clean (110) surface of molybdenum, reaction [C4H7O]* + Hf(NMe2)4 → NMe2* + [C4H7O]Hf(NMe2)3* (Hf(NMe2)4 = tetrakis(dimethylamido)hafnium) at a full inhibitor layer of butanal (bound by butanal → C4H7O* + ½ H2; 5.9 per nm²), less one molecule per cell,, in-plane cell area 1.54 nm²; rev-vdW-DF2//r2SCAN+rVV10 (remark: not checked against measurements; from a constrained structure, not a true saddle); saddle-point energy relative to the isolated reactants: 3.68 eV; barrier height measured from the adsorbed state: 4.31 eV
a-HfO2 with a surface OH coverage of 6.7 per nm², reaction [C5H13O2Si]* + Hf(MeCp)2Me(OMe) → Me* + [C5H13O2Si]Hf(MeCp)2(OMe)* (Hf(MeCp)2Me(OMe) = methoxo(methyl)bis(methylcyclopentadienyl)hafnium) at a full inhibitor layer of trimethoxy(propyl)silane (bound by Si(nPr)(OMe)3 + H* → SiC5H13O2* + CH4O; 2.5 per nm²), in-plane cell area 1.19 nm²; ωB97M-V//r2SCAN+rVV10 (remark: not checked against measurements; from a constrained structure, not a true saddle; one patch of a glass that a learned potential made); saddle-point energy relative to the isolated reactants: 2.15 eV; barrier height measured from the adsorbed state: 3.13 eV
methylated amorphous SiO2 (a model of SiOCH), with 2.8 Si-CH3 and 1.4 OH per nm², reaction O-H* + Ru(EtCp)2 → O-Ru(EtCp)* + EtCpH (Ru(EtCp)2 = bis(ethylcyclopentadienyl)ruthenium) at a full inhibitor layer of butanoic acid (bound by nPrCOOH + OH* → C4H7O2* + H2O; 0.7 per nm²), 1.45 nm² cell; HSE06-D3(BJ)//r2SCAN+rVV10 (remark: not checked against measurements; one patch of a glass that a learned potential made; the slab may have a lower form); saddle-point energy relative to the isolated reactants: 1.87 eV; barrier height measured from the adsorbed state: 2.65 eV; ΔETS = ETS(with inhibitor) − ETS(without inhibitor), best site on each surface: 0.63 eV; ΔE_rxn (separated reactants → adsorbed products): 1.18 eV; net reaction energy with reactants and products at infinite separation: 2.50 eV
clean (0001) surface of ruthenium, reaction Ru(EtCp)2 → C14H17Ru* + H* (by C-H scission; Ru(EtCp)2 = bis(ethylcyclopentadienyl)ruthenium) at a full inhibitor layer of trichloro(propyl)silane (bound by Si(nPr)Cl3 → SiC3H7Cl* + 2 Cl*; 1.3 per nm²), in-plane cell area 1.57 nm²; r2SCAN+rVV10 (remark: not checked against measurements; from a constrained structure, not a true saddle; the inhibitors move aside, over an unknown barrier); saddle-point energy relative to the isolated reactants: -0.91 eV; barrier height measured from the adsorbed state: 0.82 eV; ΔETS = ETS(with inhibitor) − ETS(without inhibitor), best site on each surface: 1.38 eV
amorphous Si3N4, surface groups: 4.3 NH2/nm² + 4.3 NH/nm², reaction [CHO2]* + Ru(EtCp)2 → EtCp* + [CHO2]Ru(EtCp) (Ru(EtCp)2 = bis(ethylcyclopentadienyl)ruthenium) at a full inhibitor layer of HCOOH (bound by HCOOH + NH2* → CHO2* + NH3; 4.3 per nm²), less one molecule per cell,, in-plane cell area 1.16 nm²; r2SCAN+rVV10 (remark: not checked against measurements; a higher saddle may lie on the way; from a constrained structure, not a true saddle; its edge-sharing tetrahedra may be unusually reactive; one patch of a glass that a learned potential made; the slab has a lower form); saddle-point energy relative to the isolated reactants: 3.23 eV
a-Al2O3 with a surface OH coverage of 7.2 per nm², reaction [C2H5S]* + Mo(CO)6 → [C2H5S]Mo(CO)5* + CO at a full inhibitor layer of ethanethiol (bound by EtSH + OH* → C2H5S* + H2O; 4.5 per nm²), less one molecule per cell,, in-plane cell area 1.11 nm²; r2SCAN+rVV10 (remark: not checked against measurements; one patch of a glass that a learned potential made; the slab has a lower form); saddle-point energy relative to the isolated reactants: 0.59 eV; barrier height measured from the adsorbed state: 1.28 eV; ΔE_rxn (separated reactants → adsorbed products): -0.03 eV; net reaction energy with reactants and products at infinite separation: 0.19 eV
clean (110) surface of tungsten, reaction MoCl5 → MoCl4* + Cl* at a full inhibitor layer of 1-hexyne (bound by BuCCH → C6H9* + ½ H2; 5.4 per nm²), in-plane cell area 1.48 nm²; optB88-vdW//r2SCAN+rVV10 (remark: not checked against measurements; an unconfirmed saddle; the top may be a constrained point on the way into the layer); saddle-point energy relative to the isolated reactants: 0.88 eV; ΔETS = ETS(with inhibitor) − ETS(without inhibitor), best site on each surface: 6.87 eV
amorphous SiCN:H dielectric whose H atomic fraction is 39% (represented by Si36N22C28H54), reaction Si-N + H2O → Si-OH + H-N of one molecule with one Si-N bond, single site selected for low TS energy: bond length 1.77 Å, attacked Si bound to 2 N and 2 C, leaving N bound to 1 H and 2 Si at 116° and 118° to the breaking bond; PBE0-D3(BJ) on r2SCAN+rVV10 geometries (remark: barely checked against measurements; the glass is a bond-switching model; probably about 0.2 eV too low, to judge by coupled cluster on molecules; leaves out any barrier to the bond's final parting); relative TS energy ΔETS (w.r.t. the gas-phase reactant and guest-free glass): 0.41 eV; E_act with respect to the molecule's most favorable state next to the bond: 0.82 eV